Simulation summary

| formula | symmetry | system | theory | remark | result |
|---|---|---|---|---|---|
| monoclinic gallium sesquioxide | - | pair made of a Cl atom occupying an O lattice site and a Mg atom occupying a Ga lattice site, minimum-energy configuration at every charge state | r²SCAN | not checked against measurements | relaxation volume in charge state 0 12.0 Å^3; slope of the defect formation energy versus biaxial strain in the (001) plane (tensile positive) for charge state 0 -148 meV/%; slope of defect formation energy vs. axial tensile strain, uniaxial stress in the [100] direction, q = 0 -29 meV/% |
| decomposition of SiHCl₃* into SiHCl₂* and Cl* over Si-terminated C54 TiSi₂(111) with C₆H₆ preadsorbed at 1.7 × 10¹⁴ cm⁻² | - | supercell area of 1.82 nm² | rev-vdW-DF2 | not checked against measurements; an adsorbed state may be short-lived | surface reaction energy ΔE, each adsorbate in its own cell -0.72 eV |
| Rh-doped Mo(100) (one substitutional dopant, site 3.0 Å below the surface) | - | - | r2SCAN+rVV10 on rescaled rev-vdW-DF2 geometries | the same calculation in rev-vdW-DF2 missed its lab check on pure metals | reaction energy ΔE for host + Rh(s) → Rh-substituted host + Mo(s) 0.68 eV; impurity segregation energy, E(this site) − E(same site type 4.6 Å deep) 0.28 eV |
| the gas-phase ligand exchange MoO2(acac)2 + BH3 → MoH(O)2(acac) + BH2OC(CH3)(CHC(CH3)(O)) | - | acac: acetylacetonate | PW6B95-D3(BJ)//ωB97X-D3(BJ) | not checked against measurements | enthalpy change of the reaction at 298 K -66.9 kJ/mol |
| cubic yttrium sesquioxide | - | pair made of a F atom occupying an O lattice site and H in an interstitial position, charge -1, spin 1/2, about C1 symmetry, nucleus: O with 4 Y at 2.22 to 2.30 Å, 4.05 Å from the atom with the most spin | DD-PBE0 on HSE06 geometries | - | ¹⁷O A_iso -15.3 MHz; axial component of the ¹⁷O hyperfine tensor, (A∥ − A_iso)/2 -3.57 MHz; spin density integrated over the atom's Voronoi cell 0.065 electrons |
| bare Ti(0001) | - | ordered monolayer of the phosphonic acid C10H6F17O3P (R-PO(OH)2 → RPO3H* + ½ H2, R = 1H,1H,2H,2H-perfluorodecyl), 3.37 molecules per nm², 1 per cell | BEEF-vdW on rev-vdW-DF2 geometries | this kind of calculation missed its lab check; r2SCAN+rVV10's magnetism here may be an artefact; such changes were mostly too negative; a packing with broken molecules is lower, so the layer may not last; without spin, though the layer may be magnetic | change in work function after coating (Δφ) -0.99 eV |
| short-circuited RuO₂(100)/Hf₀.₅Zr₀.₅O₂(001)/RuO₂(100) capacitor with a polar Pca2_1 film and O-terminated electrodes | - | 8 cation planes thick, ordered alloy, rutile RuO2 strained to fit the film, abrupt single-domain model, polarization counted from cubic fluorite, with 1 O removed for each outermost cation at its top interface, polarized toward the top interface | r2SCAN+rVV10 | not checked against measurements; an electrode reconstructed; an energy is sensitive to spin; the reference film became distorted at an interface; includes any change in the interface's reconstruction | formation energy of the O-deficient interface from the stoichiometric one, referenced to O₂ at 0 K without correction 3.06 eV per O removed |
| biaxially strained (+3.0%) clean Si(001)-(2×1) | - | neutral Ga atom on Si's site, 2.51 nm² supercell | RPBE//r2SCAN+rVV10 | r2SCAN+rVV10 missed its lab check; a bare dimer is flat rather than buckled in some state; a structure isn't fully relaxed; on this stretched face a flat dimer may be lower; the reference has a trapped carrier, so it depends on that one's depth | segregation energy from layer 9 to the surface layer, negative if favorable -1.29 eV; E_seg(9→3), inter-row site, negative = favourable -0.47 eV; segregation energy from the ninth to the fourth atomic layer (between the dimer rows), negative if favourable -0.31 eV; E_seg(9→6), negative = favourable -0.02 eV |
| nickel interstitial in amorphous TiSi₂O₆ | - | average of the lowest-energy sites of the cells | PBEsol on r2SCAN geometries | not checked against measurements; a learned potential made the glass | charge-state transition level (2+/+) referenced to the VBM 1.33 eV |
| α-aluminum(III) oxide | R3̄c | pair made of a Mg atom occupying an Al lattice site and a Zn atom occupying an Al lattice site, charge 0, spin 1, about C1 symmetry, nucleus: Al with 6 O at 1.83 to 2.01 Å, 1.84 Å from the atom with the most spin | HSE | the isotropic part lacks core polarization | ²⁷Al isotropic hyperfine coupling constant -12.8 MHz; ²⁷Al anisotropic hyperfine constant b (A∥ = a + 2b) 0.67 MHz |
| amorphous In-Ga-Zn oxide (In:Ga:Zn = 10:1:1) | - | O atom (bonded to 4 In; 3.35 Å from the defect) at an O vacancy (charge +2; the missing O was bonded to 4 In; nearest metals In at 2.1 Å, In at 2.2 Å, In at 2.5 Å, In at 2.7 Å and In at 3.0 Å) | r²SCAN | such values missed their lab check; a learned potential made the glass; includes a lasting rearrangement of the glass | ¹⁷O quadrupolar coupling constant C_Q 2.01 MHz; asymmetry η_Q of the quadrupole coupling tensor 0.45 |
| gaseous ZnH2 | - | - | ωB97X-D3(BJ) | - | net dipole moment 0.00 D |
| CH₃O on F/Rh(111) at an F precoverage of 11.9 atoms/nm² | - | supercell area of 1.01 nm² | rev-vdW-DF2 | - | Bader charge on the adsorbate (net) -0.17 e; work function shift upon adsorption -0.63 eV; highest harmonic wavenumber of the adsorbate 3058 cm^-1 |
| amorphous Ga-Zn oxide (Ga:Zn = 2:1) | - | Ga atom (bonded to 4 O; 3.51 Å from the defect) at interstitial H (charge -1; as a hydroxyl; nearest metals Ga at 2.4 Å, Zn at 2.7 Å, Ga at 2.8 Å, Ga at 3.0 Å and Ga at 3.0 Å) | r²SCAN | such values missed their lab check; a learned potential made the glass; metals trap two of the electrons | NQCC C_Q for Ga-71 15.9 MHz; asymmetry η_Q of the quadrupole coupling tensor 0.23 |
| GeSe in the amorphous state | - | one H2 molecule, most favorable site in one cell, center to nearest glass atom 3.35 Å before insertion, shortest contact after insertion 3.09 Å for H–Se | PBE0-D3(BJ) on r2SCAN+rVV10 geometries | not checked against measurements; a learned potential made the glass | insertion energy (from the gas phase, negative when bound) -0.14 eV |
| OH-terminated α-cristobalite SiO₂(101) with 4.9 single Si-OH groups per nm² | - | gain peak (mostly the O-H stretch of weakly hydrogen-bonded OH bonded to Si) in the infrared difference spectrum (after less before, reacting groups only, field normal to the surface, 20 cm-1 line width) of the step O-SiMe3* + ZrCl4 → O-ZrCl3* + SiMe3Cl (earlier: SiMe3(NMe2) binds at O-H and loses NMe2 as HNMe2), 1.6 nm² surface cell | r2SCAN+rVV10 | such values missed their lab check in r2SCAN+rVV10; the product may have lower forms | harmonic frequency 3775 cm^-1 |